DFT results

- Rh [Fm-3m], free-standing 0.43 nm diameter [100] nanowire, 4 atoms per repeat, 300 K, current along the wire: RPBE on rescaled r2SCAN geometries (remark: not checked against measurements) ballistic conductance 3.88 G₀, ballistic conductance per unit cross-sectional area 2.02 ×10¹⁵ S/m², conductance per unit cross section relative to bulk in the ballistic limit 0.869, (σ/τ)/(σ/τ)_bulk at equal constant τ 0.497, G↑/(G↑ + G↓) in the ballistic limit (↑ = majority spin) 37 %
- TiSi2 [Fddd], free-standing 0.95 nm diameter [100] nanowire, with a the shortest axis and c the longest, 24 atoms per repeat, as Ti8Si16, 300 K, current along the wire: RPBE on rescaled r2SCAN geometries (remark: not checked against measurements; partly reconstructed from the ideal cut; functionals differ widely on its moments; its moments gain little, and may vanish with more k-points) ballistic conductance 2.75 G₀, ballistic conductance per unit cross-sectional area 0.297 ×10¹⁵ S/m², conductance per unit cross section relative to bulk in the ballistic limit 0.449, (σ/τ)/(σ/τ)_bulk at equal constant τ 0.132, G↑/(G↑ + G↓) in the ballistic limit (↑ = majority spin) 53 %
- IrAl [Pm-3m], free-standing 0.83 nm diameter [100] nanowire, 12 atoms per repeat, as Al6Ir6, 300 K, current along the wire: PBEsol on rescaled r2SCAN geometries (remark: not checked against measurements) ballistic conductance G<sub>b</sub> with E<sub>F</sub> shifted by -0.2 eV 6.22 G₀, ballistic conductance G<sub>b</sub> with E<sub>F</sub> shifted by -0.1 eV 6.85 G₀, ballistic conductance G<sub>b</sub> with E<sub>F</sub> shifted by +0.1 eV 6.35 G₀, ballistic conductance G<sub>b</sub> with E<sub>F</sub> shifted by +0.2 eV 5.80 G₀
- orthorhombic PtSi [Pnma], freestanding 0.44-nm-diameter nanowire oriented along the [001] direction, 6 atoms/cell, cell formula Pt<sub>3</sub>Si<sub>3</sub>, 300 K, I ∥ wire axis: r²SCAN (remark: not checked against measurements; partly reconstructed from the ideal cut) ballistic conductance G<sub>b</sub> with E<sub>F</sub> shifted by -0.2 eV 0.134 G₀, ballistic conductance G<sub>b</sub> with E<sub>F</sub> shifted by -0.1 eV 0.0030 G₀, ballistic conductance G<sub>b</sub> with E<sub>F</sub> shifted by +0.1 eV 0.0015 G₀, ballistic conductance G<sub>b</sub> with E<sub>F</sub> shifted by +0.2 eV 0.0678 G₀
- orthorhombic NiSi [Pnma], freestanding 0.74-nm-diameter nanowire oriented along the [001] direction, 20 atoms/cell, cell formula Ni<sub>10</sub>Si<sub>10</sub>, 300 K, I ∥ wire axis: r²SCAN (remark: not checked against measurements; partly reconstructed from the ideal cut; very sensitive to the Fermi level) ballistic conductance 3.05 G₀, ballistic conductance per unit cross-sectional area 0.553 ×10¹⁵ S/m², conductance per unit cross section relative to bulk in the ballistic limit 1.10, (σ/τ)/(σ/τ)_bulk at equal constant τ 0.504
- cubic Pt [Fm-3m], freestanding 0.86-nm-diameter nanowire oriented along the [100] direction, 15 atoms per unit cell, T = 300 K, transport along the wire axis: PBEsol (remark: not checked against measurements; another spin state competes; very sensitive to the Fermi level) ballistic conductance G<sub>b</sub> with E<sub>F</sub> shifted by -0.2 eV 6.15 G₀, ballistic conductance G<sub>b</sub> with E<sub>F</sub> shifted by -0.1 eV 5.70 G₀, ballistic conductance G<sub>b</sub> with E<sub>F</sub> shifted by +0.1 eV 5.54 G₀, ballistic conductance G<sub>b</sub> with E<sub>F</sub> shifted by +0.2 eV 5.37 G₀
- cubic RuAl [Pm-3m], freestanding 0.8-nm-diameter nanowire oriented along the [110] direction, 16 atoms/cell, cell formula Al<sub>8</sub>Ru<sub>8</sub>, 300 K, I ∥ wire axis: RPBE on rescaled r2SCAN geometries (remark: not checked against measurements) ballistic conductance 5.61 G₀, ballistic conductance per unit cross-sectional area 0.842 ×10¹⁵ S/m², conductance per unit cross section relative to bulk in the ballistic limit 0.635, (σ/τ)/(σ/τ)_bulk at equal constant τ 0.471, G↑/(G↑ + G↓) in the ballistic limit (↑ = majority spin) 47 %
- cubic Nb [Im-3m], freestanding 1.52-nm-diameter nanowire oriented along the [100] direction, 33 atoms per unit cell, T = 300 K, transport along the wire axis: PBEsol + non-self-consistent spin-orbit coupling on rescaled r2SCAN geometries (remark: not checked against measurements; functionals differ widely on its moments; its moments gain little, and may vanish with more k-points; the k-mesh may miscount a channel) ballistic conductance 24.0 G₀, ballistic conductance per unit cross-sectional area 1.04 ×10¹⁵ S/m², conductance per unit cross section relative to bulk in the ballistic limit 0.529, (σ/τ)/(σ/τ)_bulk at equal constant τ 0.316
- hexagonal Co [P6<sub>3</sub>/mmc], freestanding 0.61-nm-diameter nanowire oriented along the [2-1-10] direction, 7 atoms per unit cell, T = 300 K, transport along the wire axis: r2SCAN on rescaled PBEsol geometries (remark: not checked against measurements) ballistic conductance 5.40 G₀, ballistic conductance per unit cross-sectional area 1.39 ×10¹⁵ S/m², conductance per unit cross section relative to bulk in the ballistic limit 1.31, (σ/τ)/(σ/τ)_bulk at equal constant τ 1.49, G↑/(G↑ + G↓) in the ballistic limit (↑ = majority spin) 56 %
- hexagonal Os [P6<sub>3</sub>/mmc], freestanding 0.87-nm-diameter nanowire oriented along the [10-10] direction, 20 atoms per unit cell, T = 300 K, transport along the wire axis: PBEsol + non-self-consistent spin-orbit coupling on rescaled r2SCAN geometries (remark: not checked against measurements; functionals differ widely on its moments) ballistic conductance 4.67 G₀, ballistic conductance per unit cross-sectional area 0.615 ×10¹⁵ S/m², conductance per unit cross section relative to bulk in the ballistic limit 0.564, (σ/τ)/(σ/τ)_bulk at equal constant τ 0.111
- CoSi2 [Fm-3m], free-standing 1.63 nm diameter [110] nanowire, 63 atoms per repeat, as Co21Si42, 300 K, current along the wire: RPBE on rescaled r2SCAN geometries (remark: not checked against measurements; the k-mesh may miscount a channel) ballistic conductance G<sub>b</sub> with E<sub>F</sub> shifted by -0.2 eV 17.0 G₀, ballistic conductance G<sub>b</sub> with E<sub>F</sub> shifted by -0.1 eV 16.1 G₀, ballistic conductance G<sub>b</sub> with E<sub>F</sub> shifted by +0.1 eV 17.0 G₀, ballistic conductance G<sub>b</sub> with E<sub>F</sub> shifted by +0.2 eV 16.3 G₀
- cubic Cu [Fm-3m], freestanding 0.85-nm-diameter nanowire oriented along the [111] direction, 31 atoms per unit cell, T = 300 K, transport along the wire axis: r²SCAN (remark: not checked against measurements) ballistic conductance G<sub>b</sub> with E<sub>F</sub> shifted by -0.2 eV 4.17 G₀, ballistic conductance G<sub>b</sub> with E<sub>F</sub> shifted by -0.1 eV 6.25 G₀, ballistic conductance G<sub>b</sub> with E<sub>F</sub> shifted by +0.1 eV 6.33 G₀, ballistic conductance G<sub>b</sub> with E<sub>F</sub> shifted by +0.2 eV 4.87 G₀
- cubic PtAl [P2<sub>1</sub>3], freestanding 1.2-nm-diameter nanowire oriented along the [110] direction, 54 atoms/cell, cell formula Al<sub>27</sub>Pt<sub>27</sub>, 300 K, I ∥ wire axis: PBEsol + non-self-consistent spin-orbit coupling on rescaled r2SCAN geometries (remark: not checked against measurements) ballistic conductance 3.24 G₀, ballistic conductance per unit cross-sectional area 0.222 ×10¹⁵ S/m², conductance per unit cross section relative to bulk in the ballistic limit 1.11, (σ/τ)/(σ/τ)_bulk at equal constant τ 0.453
- cubic RhAl [Pm-3m], freestanding 1.16-nm-diameter nanowire oriented along the [100] direction, 24 atoms/cell, cell formula Al<sub>12</sub>Rh<sub>12</sub>, 300 K, I ∥ wire axis: PBEsol + non-self-consistent spin-orbit coupling on rescaled r2SCAN geometries (remark: not checked against measurements) ballistic conductance G<sub>b</sub> with E<sub>F</sub> shifted by -0.2 eV 10.3 G₀, ballistic conductance G<sub>b</sub> with E<sub>F</sub> shifted by -0.1 eV 11.3 G₀, ballistic conductance G<sub>b</sub> with E<sub>F</sub> shifted by +0.1 eV 9.37 G₀, ballistic conductance G<sub>b</sub> with E<sub>F</sub> shifted by +0.2 eV 9.03 G₀
- tetragonal TaAs [I4<sub>1</sub>md], freestanding 1.64-nm-diameter nanowire oriented along the [100] direction, 42 atoms/cell, cell formula Ta<sub>21</sub>As<sub>21</sub>, 300 K, I ∥ wire axis: PBEsol on rescaled r2SCAN geometries (remark: not checked against measurements; partly reconstructed from the ideal cut; functionals differ widely on its moments; its moments gain little, and may vanish with more k-points; the k-mesh may miscount a channel) ballistic conductance 4.79 G₀, ballistic conductance per unit cross-sectional area 0.177 ×10¹⁵ S/m², conductance per unit cross section relative to bulk in the ballistic limit 4.38, (σ/τ)/(σ/τ)_bulk at equal constant τ 1.31
- hexagonal Pd<sub>2</sub>Si [P-62m], freestanding 0.58-nm-diameter nanowire oriented along the [2-1-10] direction, 12 atoms/cell, cell formula Pd<sub>8</sub>Si<sub>4</sub>, 300 K, I ∥ wire axis: PBEsol + non-self-consistent spin-orbit coupling on rescaled r2SCAN geometries (remark: not checked against measurements; partly reconstructed from the ideal cut) ballistic conductance G<sub>b</sub> with E<sub>F</sub> shifted by -0.2 eV 0.775 G₀, ballistic conductance G<sub>b</sub> with E<sub>F</sub> shifted by -0.1 eV 1.64 G₀, ballistic conductance G<sub>b</sub> with E<sub>F</sub> shifted by +0.1 eV 1.67 G₀, ballistic conductance G<sub>b</sub> with E<sub>F</sub> shifted by +0.2 eV 1.07 G₀
- cubic CoSi [P2<sub>1</sub>3], freestanding 0.55-nm-diameter nanowire oriented along the [110] direction, 14 atoms/cell, cell formula Co<sub>7</sub>Si<sub>7</sub>, 300 K, I ∥ wire axis: PBEsol on rescaled r2SCAN geometries (remark: not checked against measurements; partly reconstructed from the ideal cut; very sensitive to the Fermi level) ballistic conductance 1.33 G₀, ballistic conductance per unit cross-sectional area 0.434 ×10¹⁵ S/m², conductance per unit cross section relative to bulk in the ballistic limit 5.70, (σ/τ)/(σ/τ)_bulk at equal constant τ 6.76, G↑/(G↑ + G↓) in the ballistic limit (↑ = majority spin) 44 %
- cubic NiAl [Pm-3m], freestanding 0.65-nm-diameter nanowire oriented along the [111] direction, 14 atoms/cell, cell formula Al<sub>7</sub>Ni<sub>7</sub>, 300 K, I ∥ wire axis: r²SCAN (remark: not checked against measurements) ballistic conductance G<sub>b</sub> with E<sub>F</sub> shifted by -0.2 eV 4.88 G₀, ballistic conductance G<sub>b</sub> with E<sub>F</sub> shifted by -0.1 eV 4.98 G₀, ballistic conductance G<sub>b</sub> with E<sub>F</sub> shifted by +0.1 eV 5.77 G₀, ballistic conductance G<sub>b</sub> with E<sub>F</sub> shifted by +0.2 eV 6.87 G₀
- cubic Mo [Im-3m], freestanding 0.94-nm-diameter nanowire oriented along the [111] direction, 12 atoms per unit cell, T = 300 K, transport along the wire axis: r²SCAN (remark: not checked against measurements; magnetic here, unlike the bulk, perhaps spuriously; functionals differ widely on its moments; another spin state competes; the k-mesh may miscount a channel) ballistic conductance 10.2 G₀, ballistic conductance per unit cross-sectional area 1.15 ×10¹⁵ S/m², conductance per unit cross section relative to bulk in the ballistic limit 0.951, (σ/τ)/(σ/τ)_bulk at equal constant τ 0.588, G↑/(G↑ + G↓) in the ballistic limit (↑ = majority spin) 49 %
- tetragonal WSi<sub>2</sub> [I4/mmm], freestanding 1.26-nm-diameter nanowire oriented along the [100] direction, 30 atoms/cell, cell formula W<sub>10</sub>Si<sub>20</sub>, 300 K, I ∥ wire axis: r²SCAN (remark: not checked against measurements; another spin state competes) ballistic conductance G<sub>b</sub> with E<sub>F</sub> shifted by -0.2 eV 7.19 G₀, ballistic conductance G<sub>b</sub> with E<sub>F</sub> shifted by -0.1 eV 6.85 G₀, ballistic conductance G<sub>b</sub> with E<sub>F</sub> shifted by +0.1 eV 6.72 G₀, ballistic conductance G<sub>b</sub> with E<sub>F</sub> shifted by +0.2 eV 7.37 G₀
- Al [Fm-3m], free-standing 1.27 nm diameter [111] nanowire, 55 atoms per repeat, 300 K, current along the wire: RPBE on rescaled r2SCAN geometries (remark: not checked against measurements) ballistic conductance 9.90 G₀, ballistic conductance per unit cross-sectional area 0.585 ×10¹⁵ S/m², conductance per unit cross section relative to bulk in the ballistic limit 0.401, (σ/τ)/(σ/τ)_bulk at equal constant τ 0.267
- cubic CoAl [Pm-3m], freestanding 0.55-nm-diameter nanowire oriented along the [100] direction, 6 atoms/cell, cell formula Al<sub>3</sub>Co<sub>3</sub>, 300 K, I ∥ wire axis: PBEsol (remark: not checked against measurements; its moments gain little, and may vanish with more k-points) ballistic conductance 3.21 G₀, ballistic conductance per unit cross-sectional area 1.04 ×10¹⁵ S/m², conductance per unit cross section relative to bulk in the ballistic limit 2.14, (σ/τ)/(σ/τ)_bulk at equal constant τ 1.66, G↑/(G↑ + G↓) in the ballistic limit (↑ = majority spin) 48 %
- RhSi [Pnma], free-standing 0.47 nm diameter [010] nanowire, 4 atoms per repeat, as Rh2Si2, 300 K, current along the wire: r²SCAN (remark: not checked against measurements; very sensitive to the Fermi level) ballistic conductance 1.71 G₀, ballistic conductance per unit cross-sectional area 0.751 ×10¹⁵ S/m², conductance per unit cross section relative to bulk in the ballistic limit 1.99, (σ/τ)/(σ/τ)_bulk at equal constant τ 1.65
- Ta [Im-3m], free-standing 0.49 nm diameter [111] nanowire, 3 atoms per repeat, 300 K, current along the wire: PBEsol + non-self-consistent spin-orbit coupling on rescaled r2SCAN geometries (remark: not checked against measurements; functionals differ widely on its moments; run without spin, though it may be magnetic) ballistic conductance 3.29 G₀, ballistic conductance per unit cross-sectional area 1.36 ×10¹⁵ S/m², conductance per unit cross section relative to bulk in the ballistic limit 0.752, (σ/τ)/(σ/τ)_bulk at equal constant τ 0.717